Simulation summary

rev-vdW-DF2 predicts that CCHC(C)CHCCHC adsorbed on Ru(10-11) has a net Bader charge on the adsorbate of -1.93 e, a work function change on adsorption (one adsorbate per 0.93 nm²) of -0.61 eV and a highest harmonic wavenumber of the adsorbate of 3032 cm-1.

rev-vdW-DF2 predicts that BH adsorbed on Mo(321) has a net Bader charge on the adsorbate of -0.75 e, a work function change on adsorption (one adsorbate per 1.11 nm²) of 0.05 eV and a highest harmonic wavenumber of the adsorbate of 2041 cm-1.

r2SCAN+rVV10 gives BuOH adsorbed on amorphous SiO2 with 4.1 F per nm² (coverage 0.69 per nm², intact) (remark: one small patch, and a learned potential made the glass; the surface is metastable, as it has a lower form) a net Bader charge on the adsorbate of 0.02 e and a vacuum level shift on adsorption of -0.21 eV.